{"formula": "Er6MnBi2", "sg": "P-62m", "xc": "r2SCAN+rVV10", "remark": "4f moments left out", "log moment slope with log volume": 0.72, "hydrostatic bulk modulus [GPa]": 60.0}
{"formula": "YMg2Ni9", "sg": "R-3m, #166", "xc": "DFT-r2SCAN", "log moment slope with log volume": 1.40, "hydrostatic bulk modulus [GPa]": 148}
{"formula": "Ti2VAl3", "sg": "Cmmm, #65", "xc": "DFT-r2SCAN", "log moment slope with log volume": 2.82, "hydrostatic bulk modulus [GPa]": 113}
{"formula": "MnIn4SnS8", "sg": "R3m", "xc": "DFT-r2SCAN", "log moment slope with log volume": 0.03, "hydrostatic bulk modulus [GPa]": 60.1}
{"formula": "Ba3Sr8Ca", "sg": "P-31m, #162", "xc": "DFT-r2SCAN", "log moment slope with log volume": -0.15, "hydrostatic bulk modulus [GPa]": 11.0}
{"formula": "Er2Mn12P7", "sg": "P-6", "xc": "DFT-r2SCAN", "remark": "4f moments left out", "log moment slope with log volume": 1.36, "hydrostatic bulk modulus [GPa]": 88.8}
{"formula": "Mn2Pt5Cu", "sg": "I4/mmm, #139", "xc": "DFT-r2SCAN", "log moment slope with log volume": 0.27, "hydrostatic bulk modulus [GPa]": 214}
{"formula": "Hf4MnSb2", "sg": "I4/mcm", "xc": "DFT-r2SCAN", "log moment slope with log volume": 1.62, "hydrostatic bulk modulus [GPa]": 89.1}
{"formula": "bcc elemental iron", "xc": "DFT-r2SCAN", "log moment slope with log volume": 0.54, "hydrostatic bulk modulus [GPa]": 175, "lab value": "bulk modulus = 168 GPa (293 K)"}
{"formula": "NbV3Se2S6", "sg": "Pmm2, #25", "xc": "r2SCAN+rVV10", "log moment slope with log volume": 0.63, "hydrostatic bulk modulus [GPa]": 34.6}
{"formula": "MnAu6Ge", "sg": "I4/mmm, #139", "xc": "DFT-r2SCAN", "log moment slope with log volume": 0.31, "hydrostatic bulk modulus [GPa]": 114}
{"formula": "FeCoCuGe2", "sg": "Pmma, #51", "xc": "DFT-r2SCAN", "log moment slope with log volume": 2.24, "hydrostatic bulk modulus [GPa]": 130}
{"formula": "MnCo3Al2", "sg": "P-3m1, #164", "xc": "DFT-r2SCAN", "log moment slope with log volume": 0.89, "hydrostatic bulk modulus [GPa]": 189}
{"formula": "Zr3Cu5", "sg": "P4/mmm, #123", "xc": "DFT-r2SCAN", "log moment slope with log volume": 0.85, "hydrostatic bulk modulus [GPa]": 133}
{"formula": "Sr8SbP4", "sg": "C2/m, #12", "xc": "r2SCAN+rVV10", "log moment slope with log volume": -0.45, "hydrostatic bulk modulus [GPa]": 21.1}
{"formula": "Sc2ZrFe", "sg": "Cmcm, #63", "xc": "DFT-r2SCAN", "log moment slope with log volume": 2.11, "hydrostatic bulk modulus [GPa]": 73.7}
{"formula": "NiTi3V2(PO4)6", "sg": "R3, #146", "xc": "r2SCAN+U", "log moment slope with log volume": -0.01, "hydrostatic bulk modulus [GPa]": 136}
{"formula": "TiVAl2", "sg": "I4/mmm", "xc": "DFT-r2SCAN", "log moment slope with log volume": 3.27, "hydrostatic bulk modulus [GPa]": 115}
{"formula": "CrFe4Ir", "sg": "F-43m", "xc": "DFT-r2SCAN", "log moment slope with log volume": 0.77, "hydrostatic bulk modulus [GPa]": 175}
{"formula": "CaMnTi8(PO4)12", "sg": "R-3, #148", "xc": "r2SCAN+U", "log moment slope with log volume": 0.00, "hydrostatic bulk modulus [GPa]": 88.2}
{"formula": "LaV2Fe9", "sg": "R-3m, #166", "xc": "DFT-r2SCAN", "log moment slope with log volume": 0.78, "hydrostatic bulk modulus [GPa]": 124}
{"formula": "TaMoO5", "sg": "C2/c, #15", "xc": "r2SCAN+U", "log moment slope with log volume": 0.60, "hydrostatic bulk modulus [GPa]": 200}
{"formula": "Ag2Co2F7", "sg": "I41/amd, #141", "xc": "r2SCAN+U", "log moment slope with log volume": 0.01, "hydrostatic bulk modulus [GPa]": 93.2}
{"formula": "FeNi9Pt2", "sg": "P4/mmm, #123", "xc": "DFT-r2SCAN", "log moment slope with log volume": 0.58, "hydrostatic bulk modulus [GPa]": 221}